Computed values

Compound, System, Theory, Remark, Integrated s spin density within the atom's PAW sphere [electrons], p contribution to the atom's net spin in its projector augmented-wave (PAW) sphere [electrons]
amorphous InGaZnO4 of low density (5.53 g/cm³), "O atom (neighbours Ga at 2.01 Å (which has 4 O), In at 2.08 Å (3 O), In at 2.16 Å (5 O), In at 2.16 Å (5 O); 4.01 Å from the defect) at an O vacancy holding one H (charge 0; as H on metal; the missing O was bonded to 2 In, 1 Ga and 1 Zn; nearest metals Ga at 1.8 Å, In at 2.0 Å, In at 2.5 Å, Zn at 2.6 Å and In at 3.2 Å)", HSE06 on r2SCAN geometries, a learned potential made the glass; this form is never the stable one in HSE06, 0.008, 0.070